vdW-DF2 predicts that hexafluorobutadiene adsorbed on bare Cu(111) (non-dissociative adsorption, θ = 1.14 nm⁻²) (remark: the same calculation in r2SCAN+rVV10 missed its lab check) has an Ead (negative values indicate attraction to the surface) of 0.15 eV.

optB88-vdW//rev-vdW-DF2 gives ZnCl2 adsorbed on Co(0001) (remark: the same calculation in rev-vdW-DF2 missed its lab check; some starts fell apart, so it may be short-lived) an adsorption energy, with more negative values meaning stronger binding of -1.60 eV and a formation energy (reference species: Zn(s), HCl(g), H2(g)) of -2.47 eV.

rev-vdW-DF2//r2SCAN+rVV10 gives MoF6 adsorbed on the chlorine-terminated Si0.5Ge0.5(100) surface with a (2×1) dimer reconstruction and a single Cl on each dimer atom (non-dissociative adsorption, θ = 0.82 nm⁻²) (remark: not checked against measurements; the gap nearly closes, so it's sensitive to the cell and method; one random arrangement of the alloy) an Ead (negative values indicate attraction to the surface) of -0.19 eV.

r2SCAN+rVV10//rev-vdW-DF2 predicts that Ru(Me-amd)2(CO)2 adsorbed on Ru(0001) precovered with 5.0 O per nm² (1.59 nm² cell, Me-amd: N,N'-dimethylacetamidinate) (remark: the same calculation in rev-vdW-DF2 missed its lab check on clean surfaces) has an adsorption energy, with more negative values meaning stronger binding of -3.60 eV and a coverage-induced change in adsorption energy from the clean surface (positive if weaker) of 0.70 eV.

rev-vdW-DF2//r2SCAN+rVV10 predicts that acetylacetone (enol) adsorbed on hydroxylated monoclinic HfO2(001), with 7.6 bridging OH per nm² (non-dissociative adsorption, θ = 0.95 nm⁻²) (remark: not checked against measurements; at best metastable, as a reacted form is lower in r2SCAN+rVV10) has an Ead (negative values indicate attraction to the surface) of -0.98 eV.

r2SCAN+rVV10//rev-vdW-DF2 gives Al(N(CH3)2)Br2 adsorbed at the (110) face of Al3Ta with Al termination (remark: the same calculation in rev-vdW-DF2 missed its lab check) an adsorption energy, with more negative values meaning stronger binding of -2.98 eV and a formation energy relative to Al(s), HBr(g), CH4(g), NH3(g) and H2(g) of -3.36 eV.

ωB97M-V//r2SCAN+rVV10 predicts that EtSH adsorbed on Si(100)-(2×1), with one H on each dimer atom (non-dissociative adsorption, θ = 0.85 nm⁻²) (remark: not checked against measurements) has an Ead (negative values indicate attraction to the surface) of -0.36 eV.

r2SCAN+rVV10 predicts that monatomic O adsorbed on the NH2- and H-covered (10-10) face of GaN (one NH2 on every outermost Ga, one H on every outermost N) (1.01/nm² coverage) (remark: not checked against measurements; at best metastable, as a reacted form is lower in r2SCAN+rVV10) has an Ead (negative values indicate attraction to the surface) of -2.81 eV and an Ead referenced to 0.5 O2 of 0.02 eV.

rev-vdW-DF2//r2SCAN+rVV10 gives Si(nPr)Cl3 adsorbed on amorphous Si3N4 with 4.3 NH2 and 4.3 NH per nm² (non-dissociative adsorption, θ = 0.86 nm⁻²) (remark: not checked against measurements; one small patch, and a learned potential made the glass; the surface is metastable, as it has a lower form) an Ead (negative values indicate attraction to the surface) of -0.63 eV.

HSE06-D3//r2SCAN+rVV10 predicts that O2 adsorbed on amorphous SiO2 with 4.1 F per nm² (coverage 0.69 per nm², intact) (remark: not checked against measurements; one small patch, and a learned potential made the glass; the surface is metastable, as it has a lower form) has an Ead (negative values indicate attraction to the surface) of -0.15 eV.

optB88-vdW//rev-vdW-DF2 predicts that adsorbed cyclo[CH(CH2CH3)CH2CH2CH2CH2] on the Ru/Si-terminated CsCl-type RuSi(110) surface (remark: the same calculation in rev-vdW-DF2 missed its lab check) has an adsorption energy, with more negative values meaning stronger binding of -0.84 eV and an E_f (vs. CH4(g), H2(g)) of 3.81 eV.

rev-vdW-DF2//r2SCAN+rVV10 predicts that NH3 adsorbed on bare zinc-blende ZnS(110) (non-dissociative adsorption, θ = 0.82 nm⁻²) (remark: the same calculation in r2SCAN+rVV10 missed its lab check) has an Ead (negative values indicate attraction to the surface) of -1.17 eV.

rev-vdW-DF2 gives CpH/Mo(110) (remark: this method missed its lab check) an adsorption energy, with more negative values meaning stronger binding of -2.52 eV and an E_f (vs. CH4(g), H2(g)) of 3.48 eV.

r2SCAN+rVV10//rev-vdW-DF2 predicts that HF(ads) on Si-terminated t-MoSi2(112) (F precoverage = 14.5 nm⁻²) (periodic surface cell of 1.24 square nanometres) (remark: the same calculation in rev-vdW-DF2 missed its lab check on clean surfaces; the surface itself rearranges; an adsorbed state may be short-lived; the layer has a lower arrangement that the search missed; may include a further rebuilding of the surface) has an adsorption energy, with more negative values meaning stronger binding of -0.36 eV and a coverage-induced change in adsorption energy from the clean surface (positive if weaker) of -0.06 eV.

vdW-DF2 gives NEt3 adsorbed on bare θ-TaN(0001), ending in Ta (non-dissociative adsorption, θ = 1.12 nm⁻²) (remark: the same calculation in r2SCAN+rVV10 missed its lab check; the surface is metastable, as it has a lower form) an Ead (negative values indicate attraction to the surface) of -0.54 eV.

rev-vdW-DF2 predicts that AlClI2 adspecies on the Al termination of Al3Ti(110) (remark: this method missed its lab check; some starts fell apart, so it may be short-lived) has an adsorption energy, with more negative values meaning stronger binding of -2.33 eV and a formation energy relative to Al(s), HCl(g), HI(g) and H2(g) of -5.13 eV.